polar orthorhombic (Pca21) HfO2 with Be on 3.12% of the cation sites and compensating vacancies on 1.56% of the O sites, (111) film at -2% biaxial strain, one quasi-random Hf31BeO63 cell, single domain, axis 1 the long one and 3 along the polarization as counted from fluorite by r2SCAN+rVV10 → e33^clamped-ion 0.60 C/m2, internal-relaxation part of the piezoelectric stress coefficient e33 -2.52 C/m2, clamped-ion elastic constant C33 471 GPa